Simulation summary

DFT (r2SCAN) predicts that an isolated [110] nanowire with a diameter of 0.8 nm, made of ruthenium aluminide (RuAl) in Pm-3m, No. 221 (16 atoms per repeat, as Al8Ru8, 300 K, current along the wire) (remark: not checked against measurements; magnetic here, unlike the bulk, perhaps spuriously) has a ballistic conductance at E − E_F = -0.2 eV of 5.05 G₀, a ballistic conductance at E − E_F = -0.1 eV of 5.45 G₀, a ballistic conductance at E − E_F = +0.1 eV of 4.97 G₀ and a ballistic conductance at E − E_F = +0.2 eV of 6.24 G₀.
DFT (r2SCAN) gives an isolated [100] nanowire with a diameter of 1.52 nm, made of tantalum (Ta) in Im-3m, No. 229 (33 atoms per repeat, 300 K, current along the wire) (remark: not checked against measurements; a slightly lower magnetic state may exist) a ballistic conductance G_b of 27.5 G₀, a Sharvin conductance per unit cross section G_Sh/A of 1.18 ×10¹⁵ S/m², a ballistic conductance per unit area normalised by its bulk value of 0.669 and a σ/σ_bulk (same constant τ) of 0.446.
PBEsol on rescaled r²SCAN geometries predicts that an isolated [110] nanowire with a diameter of 0.57 nm, made of IrAl in Pm-3m, No. 221 (8 atoms per repeat, as Al4Ir4, 300 K, current along the wire) (remark: not checked against measurements; gapped, so only thermal carriers conduct and the value is very unsure) has a ballistic conductance G_b of 0.127 G₀, a Sharvin conductance per unit cross section G_Sh/A of 0.0388 ×10¹⁵ S/m², a ballistic conductance per unit area normalised by its bulk value of 0.121 and a σ/σ_bulk (same constant τ) of 0.0279.
RPBE on rescaled r²SCAN geometries gives a free-standing 1.21 nm diameter [100] nanowire of NbP in I41md (24 atoms per repeat, as Nb12P12, 300 K, current along the wire) (remark: not checked against measurements) a ballistic conductance G_b of 6.31 G₀, a Sharvin conductance per unit cross section G_Sh/A of 0.420 ×10¹⁵ S/m², a ballistic conductance per unit area normalised by its bulk value of 6.77, a σ/σ_bulk (same constant τ) of 3.85 and a relative contribution of the majority spin channel to the total ballistic conductance of 61 %.
DFT (PBEsol) gives an isolated [110] nanowire with a diameter of 0.66 nm, made of cobalt aluminide (CoAl) in Pm-3m, No. 221 (12 atoms per repeat, as Al6Co6, 300 K, current along the wire) (remark: not checked against measurements) a ballistic conductance at E − E_F = -0.2 eV of 3.50 G₀, a ballistic conductance at E − E_F = -0.1 eV of 4.06 G₀, a ballistic conductance at E − E_F = +0.1 eV of 3.51 G₀ and a ballistic conductance at E − E_F = +0.2 eV of 3.15 G₀.
PBEsol on rescaled r²SCAN geometries gives an isolated [010] nanowire with a diameter of 0.44 nm, made of titanium disilicide (TiSi2) in Fddd, No. 70 (with a the shortest axis and c the longest, 9 atoms per repeat, as Ti3Si6, 300 K, current along the wire) (remark: not checked against measurements; partly reconstructed from the ideal cut) a ballistic conductance at E − E_F = -0.2 eV of 0.720 G₀, a ballistic conductance at E − E_F = -0.1 eV of 0.0945 G₀, a ballistic conductance at E − E_F = +0.1 eV of 0.164 G₀ and a ballistic conductance at E − E_F = +0.2 eV of 0.949 G₀.
PBEsol on rescaled r²SCAN geometries predicts that an isolated [0001] nanowire with a diameter of 1.06 nm, made of tungsten carbide (WC) in P-6m2, No. 187 (24 atoms per repeat, as W12C12, 300 K, current along the wire) (remark: not checked against measurements; functionals differ widely on its moments) has a ballistic conductance G_b of 10.2 G₀, a Sharvin conductance per unit cross section G_Sh/A of 0.906 ×10¹⁵ S/m², a ballistic conductance per unit area normalised by its bulk value of 3.69 and a σ/σ_bulk (same constant τ) of 2.60.
RPBE on rescaled r²SCAN geometries gives an isolated [110] nanowire with a diameter of 0.77 nm, made of tantalum phosphide (TaP) in I4_1md, No. 109 (14 atoms per repeat, as Ta7P7, 300 K, current along the wire) (remark: not checked against measurements; partly reconstructed from the ideal cut) a ballistic conductance at E − E_F = -0.2 eV of 2.28 G₀, a ballistic conductance at E − E_F = -0.1 eV of 2.92 G₀, a ballistic conductance at E − E_F = +0.1 eV of 2.02 G₀ and a ballistic conductance at E − E_F = +0.2 eV of 2.38 G₀.